[DFT-LDA] Mg2NiSi in P63/mmc, (11-20) surface, 10.2 Å film (remark: doubtful: it includes the strain energy of another functional's geometry): surface energy = 1.29 J/m²
[N12] Tl₂HSBr in P2₁/m, #11, (100)-oriented surface, film thickness 18.0 Å (remark: doubtful: it includes the strain energy of another functional's geometry): surface energy = 0.04 J/m²
[HSE06 hybrid DFT] Mo-Co-Ga compound MoCoGa in I4mm, #107, (100)-oriented surface, film thickness 11.0 Å (remark: doubtful: it includes the strain energy of another functional's geometry): surface energy = 2.14 J/m²
[BEEF-vdW] Cd₃HgS₂Te₂ in P3m1, #156, (112̄0)-oriented surface, film thickness 8.7 Å (remark: doubtful: it includes the strain energy of another functional's geometry): surface energy = 0.17 J/m²